Formula; Case; Functional; Remark; Result
clean Co(0001) surface; "O atom (bonded to C, and to Co of the surface; one of 2 alike) of intact adsorbed tricarbonyl(1,3-cyclohexadiene)ruthenium, θ = 1.19 nm⁻²"; PBEsol ΔSCF on r2SCAN+rVV10 geometries; not checked against measurements; core-level O 1s binding-energy shift (relative to O bonded to C in gaseous Ru(chd)(CO)3, after adding the adsorbate-free surface's work function) -3.16 eV
Si4O5N2 on (001)-oriented Si; "O atom (bonded to 2 Si at 1.68 Å with an angle of 145°; 3.7 Å from the defect's centre; 2.7 Å into the amorphous Si4O5N2 from the other interface) at interstitial H (charge +1; 4.9 Å into the amorphous Si4O5N2 from the interface) in a stack"; r2SCAN ΔSCF on HSE06 geometries; "atoms' shifts narrowly missed their lab check; one small model of the interface"; change in the same atom's O 1s binding energy on introducing the defect 0.46 eV
amorphous In-Ga-Zn oxide (In:Ga:Zn = 2:1:1); "O atom (neighbours In at 2.07 Å (which has 4 O), In at 2.16 Å (5 O), In at 2.20 Å (5 O), In at 2.30 Å (4 O); 2.46 Å from the defect) at an O vacancy holding two H (charge 0; as two H on metals; the missing O was bonded to 3 In; nearest metals In at 1.9 Å, In at 2.1 Å, In at 2.3 Å, In at 3.1 Å and Ga at 3.4 Å)"; HSE06 ΔSCF on r2SCAN geometries; "not checked against measurements; a learned potential made the glass"; ΔBE(O 1s) relative to the O mean in the defect-free film 0.02 eV
amorphous Ga2O3 (a-Ga2O3); "O atom (neighbours Ga at 1.80 Å (which has 4 O), Ga at 1.83 Å (4 O); 2.9 Å from the defect) at an O vacancy holding two H (charge 0; as two H on metals; the missing O was bonded to 3 Ga; nearest metals Ga at 1.7 Å, Ga at 2.1 Å, Ga at 2.9 Å, Ga at 3.2 Å and Ga at 3.5 Å)"; HSE06 ΔSCF on r2SCAN geometries; "not checked against measurements; a learned potential made the glass"; ΔBE(O 1s) relative to the O mean in the defect-free film -0.91 eV